orthorhombic scandium tungstate in Pbcn, orthorhombic / HSE06 hybrid DFT / optical dielectric constant: 2.84 / index of refraction (n): 1.69 / n_max − n_min: 0.026 / below-bandgap Fresnel reflectance: 0.065 / electronic dipole polarizability: 28.4 Å³ per formula unit